{"formula": "amorphous 1:4:1 indium-gallium-zinc oxide", "case": "O atom (bonded to 3 In and 1 Ga; 3.34 Å from the defect) at an O vacancy holding two H (charge +2; as one H on metal and a hydroxyl; the missing O was bonded to 2 Ga and 1 Zn; nearest metals Ga at 1.8 Å, Ga at 1.9 Å, Zn at 2.6 Å, Ga at 2.9 Å and Ga at 3.7 Å)", "xc": "DFT (r2SCAN)", "remark": "such values missed their lab check; a learned potential made the glass", "quadrupole coupling C_Q of ¹⁷O [MHz]": -2.46, "field-gradient asymmetry η": 0.16}
{"formula": "amorphous InGaO_x (In/Ga = 1/2)", "case": "O atom (bonded to 2 In and 1 Ga; 3.75 Å from the defect) at an O vacancy (charge +2; the missing O was bonded to 1 In and 2 Ga; nearest metals Ga at 2.4 Å, In at 2.5 Å, Ga at 2.5 Å, In at 3.1 Å and Ga at 3.6 Å)", "xc": "LAK on r²SCAN geometries", "remark": "such values missed their lab check; a learned potential made the glass; includes a lasting rearrangement of the glass", "quadrupole coupling C_Q of ¹⁷O [MHz]": 5.03}
{"formula": "amorphous GaZnO_x (Ga/Zn = 1/2)", "case": "O atom (bonded to 1 Ga and 2 Zn; 2.96 Å from the defect) at an O vacancy (charge 0; the missing O was bonded to 1 Ga and 3 Zn; nearest metals Zn at 1.7 Å, Zn at 1.8 Å, Zn at 1.9 Å, Ga at 3.0 Å and Zn at 3.2 Å)", "xc": "DFT (r2SCAN)", "remark": "such values missed their lab check; a learned potential made the glass; includes a lasting rearrangement of the glass", "quadrupole coupling C_Q of ¹⁷O [MHz]": 5.03, "field-gradient asymmetry η": 0.35}
{"formula": "amorphous Ga-Zn oxide (Ga:Zn = 5:1)", "case": "O atom (bonded to 3 Ga; 3.36 Å from the defect) at an O vacancy (charge +2; the missing O was bonded to 3 Ga; nearest metals Ga at 2.6 Å, Ga at 2.7 Å, Ga at 2.8 Å, Ga at 3.0 Å and Ga at 3.4 Å)", "xc": "LAK on r²SCAN geometries", "remark": "such values missed their lab check; a learned potential made the glass", "quadrupole coupling C_Q of ¹⁷O [MHz]": 4.56}